## fcc Rh(111) with one adsorbed F atom per cell, 100 Å² surface cell
r2SCAN + Boltzmann transport results
remark: this method missed its lab check
diffusivity of surface scattering, 1 - p (0 if perfectly specular): 0.756
(ρ − ρ_bulk)·d per surface of a thick film: 3.92 μΩ cm nm
diffuse surface scattering cross section per defect: 12.3 Å²
added resistivity × thickness versus the clean surface, scaled to one defect per nm²: 0.64 μΩ cm nm

## the aqueous cleavage of the Si-Si bond of Si(SiH3)(CH3)(OH)-SiH3 (a cluster model of silicon with carbon) by HF, 3 further explicit waters, etchant at 1 mol/L, associative path
ωB97M-V/SMD//B3LYP-D4 results
remark: this method missed its lab check
E_el(reactant complex) − E_el(separated reactants): -31.0 kJ mol⁻¹
electronic energy ΔE of transition state 1 (2 hydrogen transfers and Si–F bond formation) referenced to the free reactants: 16.4 kJ mol⁻¹
electronic energy change on forming the intermediate adduct from the isolated reactants: 10.6 kJ mol⁻¹
electronic energy of the second transition state relative to the separated reactants (Si-Si breaks and 2 H transfers): 30.2 kJ/mol
electronic energy of the product complex relative to the isolated reactants: -150.7 kJ mol⁻¹

## wurtzite ZnS with 8.33% Mg on the cation sublattice, zero pressure, one Zn₄₄Mg₄S₄₈ SQS
HSE06 results
remark: not checked against measurements
k_t²: 0.4 %

## SiH₄ on the (110) surface of molybdenum precovered with 4.5 N(CH₃)₂ species per nm², in-plane cell area 1.12 nm²
rev-vdW-DF2 results
remark: the layer rearranges into a higher form than its reference, and a lower one may exist; an adsorbed state may be short-lived; it may split as it lands
d_min(Si–Mo), adsorbate Si to surface Mo: 2.47 Å
d_min(H–Mo), adsorbate H to surface Mo: 1.82 Å
d_max(Si-H) within the adsorbate: 1.76 Å

## atomic H on AlN(0001) with OH on 75% and H₂O on 25% of the top Al atoms, coverage of 1.00 nm⁻²
r2SCAN+rVV10 results
remark: the program warned about an electronic state; a self-trapped state could be lower; the gap nearly closes, so it's sensitive to the cell and method; the slab has an unscreened polarization field; the surface is metastable, as it has a lower form; a bond of the surface opens
d_min(H_ads-O_surf): 0.96 Å

## HBr(ads) on Si-terminated WSi₂(112), tetragonal phase
RPBE//rev-vdW-DF2 results
remark: the same calculation in rev-vdW-DF2 missed its lab check
ΔE_ads (negative for stable adsorption): 0.03 eV

## single-layer In₂S₃ with an α-In₂Se₃-type structure, at -1% biaxial strain, in a form with sixfold metals and the middle anion centred (AbCaB), on the polar form's lattice
PBEsol results
remark: not checked against measurements
energy relative to the polar phase: -23.13 meV per 5-atom cell

## gaseous GeH3Br, name: bromogermane
B2GP-PLYP-D3(BJ)//ωB97X-D3(BJ) results
remark: not checked against measurements
adiabatic ionization potential: 10.19 eV
adiabatic EA: 0.32 eV
VDE (anion): 2.14 eV

## gaseous SbO2Br, name: bromodioxoantimony
binary-encounter-Bethe (BEB) theory on Hartree-Fock orbitals with an ωB97M-V threshold results
remark: not checked against measurements
total electron-impact ionization cross section at 12 eV: 0.0976 Å²
total electron-impact ionization cross section at 15 eV: 0.933 Å²
total electron-impact ionization cross section at 20 eV: 3.14 Å²
total electron-impact ionization cross section at 30 eV: 6.22 Å²
total electron-impact ionization cross section at 50 eV: 8.85 Å²
total electron-impact ionization cross section at 70 eV: 9.51 Å²

## α-GeSe, Sb-on-Se substitution
r2SCAN+rVV10 with HSE06 band edges results
remark: a charge may not be stable; this method missed its lab check
E(0/+1) - E_VBM: 0.05 eV
E_CBM - E(0/+1): 1.31 eV
E(-1/0) - E_VBM: 0.16 eV
E_CBM - E(-1/0): 1.20 eV

## low-density amorphous InGaZnO₄ (5.53 g/cm³), Zn atom (neighbours O at 1.89, 1.95, 2.01 and 2.02 Å; nearest metal In at 2.93 Å), melt-quench model no. 8, without defects
LAK ΔSCF on r2SCAN geometries results
remark: not checked against measurements; a learned potential made the glass
Zn 2p XPS binding energy shift vs. the mean over Zn atoms in the defect-free film: -0.39 eV

## 3C-SiC, Pdᵢ diffusion, path: the lowest for long-range travel, charge 0
r2SCAN results
remark: a rival form or path lies close; not checked against measurements
migration barrier at a hydrostatic volumetric strain of -1.5%: 1.894 eV
migration barrier at a hydrostatic volumetric strain of +1.5%: 1.773 eV
minimum hopping barrier among orientations at ε_biaxial = -2% in the (001) plane: 1.870 eV
minimum hopping barrier among orientations at ε_biaxial = +2% in the (001) plane: 1.648 eV
migration energy at -1% strain under uniaxial stress along [110], most favorable orientation: 1.760 eV
migration energy at +1% strain under uniaxial stress along [110], most favorable orientation: 1.674 eV